a collision-limit estimate on ωB97M-V//PBE0-D3(BJ) predicts that the gas-phase reaction Ba(EtCp)2 → Ba(EtCp) + EtCp (remark: not checked against measurements) has a log10 k∞ (s⁻¹), upper bound, 200 °C of -21.6, a log10 k∞ (s⁻¹), upper bound, 300 °C of -14.2 and a log10 k∞ (s⁻¹), upper bound, 400 °C of -9.0.

a collision-limit estimate on ωB97M-V//PBE0-D3(BJ) gives the gas-phase reaction PCl2(OtBu) → PCl2 + OtBu (remark: not checked against measurements) a log10 k∞ (s⁻¹), upper bound, 200 °C of -20.2, a log10 k∞ (s⁻¹), upper bound, 300 °C of -13.2 and a log10 k∞ (s⁻¹), upper bound, 400 °C of -8.4.

a collision-limit estimate on PBE0-D3(BJ) predicts that the gas-phase reaction ZrCl4(PH3) → ZrCl4 + PH3 (remark: not checked against measurements) has a log10 k∞ (s⁻¹), upper bound, 200 °C of 11.9 and a log10 k∞ (s⁻¹), upper bound, 300 °C of 12.7.

a collision-limit estimate on ωB97M(2)//PBE0-D3(BJ) predicts that the gas-phase reaction [Ga(OMe)3]2 → 2 Ga(OMe)3 (remark: not checked against measurements) has a log10 k∞ (s⁻¹), upper bound, 200 °C of -2.6, a log10 k∞ (s⁻¹), upper bound, 300 °C of 1.3 and a log10 k∞ (s⁻¹), upper bound, 400 °C of 4.0.

a collision-limit estimate on CCSD(T)//PBE0-D3(BJ) predicts that the gas-phase reaction NI2 → NI + I (remark: not checked against measurements) has a log10 k∞ (s⁻¹), upper bound, 200 °C of 1.9, a log10 k∞ (s⁻¹), upper bound, 300 °C of 4.3 and a log10 k∞ (s⁻¹), upper bound, 400 °C of 6.0.

a collision-limit estimate on PBE0-D3(BJ) gives the gas-phase reaction Ge(SiCl3)Cl3 → GeCl3 + SiCl3 (remark: not checked against measurements) a log10 k∞ (s⁻¹), upper bound, 200 °C of -10.3, a log10 k∞ (s⁻¹), upper bound, 300 °C of -5.0 and a log10 k∞ (s⁻¹), upper bound, 400 °C of -1.3.

a collision-limit estimate on r2SCAN-D4//PBE0-D3(BJ) gives the gas-phase reaction Fe(CO)4(PEt3) → Fe(CO)3(PEt3) + CO (remark: not checked against measurements; the functionals disagree widely; a ground state's spin is unsure) a log10 k∞ (s⁻¹), upper bound, 200 °C of -2.9, a log10 k∞ (s⁻¹), upper bound, 300 °C of 1.1 and a log10 k∞ (s⁻¹), upper bound, 400 °C of 3.9.

a collision-limit estimate on r2SCAN-D4//PBE0-D3(BJ) gives the gas-phase reaction Zn(acac)2(NH2Me) → Zn(acac)2 + MeNH2 (acac: acetylacetonato) (remark: not checked against measurements) a log10 k∞ (s⁻¹), upper bound, 200 °C of 12.0 and a log10 k∞ (s⁻¹), upper bound, 300 °C of 12.9.

a collision-limit estimate on CCSD(T)//PBE0-D3(BJ) predicts that the gas-phase reaction GaCl2(hfac) → GaCl2 + hfac (hfac: hexafluoroacetylacetonato) (remark: not checked against measurements) has a log10 k∞ (s⁻¹), upper bound, 200 °C of -27.0, a log10 k∞ (s⁻¹), upper bound, 300 °C of -18.6 and a log10 k∞ (s⁻¹), upper bound, 400 °C of -12.7.

a collision-limit estimate on CCSD(T)//PBE0-D3(BJ) gives the gas-phase reaction [SrEt2]2 → 2 SrEt2 (remark: not checked against measurements) a log10 k∞ (s⁻¹), upper bound, 200 °C of -9.4, a log10 k∞ (s⁻¹), upper bound, 300 °C of -4.5 and a log10 k∞ (s⁻¹), upper bound, 400 °C of -1.1.

a collision-limit estimate on r2SCAN-D4//PBE0-D3(BJ) predicts that the gas-phase reaction Mo(iPr-amd)3 → Mo(iPr-amd)2 + iPr-amd (iPr-amd: N,N'-diisopropylacetamidinato) (remark: not checked against measurements) has a log10 k∞ (s⁻¹), upper bound, 200 °C of -17.5, a log10 k∞ (s⁻¹), upper bound, 300 °C of -10.5 and a log10 k∞ (s⁻¹), upper bound, 400 °C of -5.6.

a collision-limit estimate on r2SCAN-D4//PBE0-D3(BJ) gives the gas-phase reaction WOF4(AsH3) → WOF4 + AsH3 (remark: not checked against measurements; at the collision or kT/h limit) a log10 k∞ (s⁻¹), upper bound, 300 °C of 13.1 and a log10 k∞ (s⁻¹), upper bound, 400 °C of 13.1.